r2SCAN+rVV10 run on Ba2Mg2As2S (space group R-3m, no. 166) finished: formation energy = -1.5 eV/atom
r2SCAN run on W3TcSi8 (space group P4/mmm, no. 123) finished: atomic volume = 13 Å^3/atom
r2SCAN+rVV10 run on NaPb2BiSe2S2 (space group R-3m, no. 166), neutral V(Pb), under lead-rich conditions finished: formation energy E_f = 2.8 eV
r2SCAN run on Hf5Hg3N3 (space group R3m) finished: calculated density = 14.46 g/cm^3, energy relative to the most stable decomposition products = 36 meV atom⁻¹, atomisation energy per atom = 5.42 eV/atom, Fermi-level density of states = 0.45 per eV per atom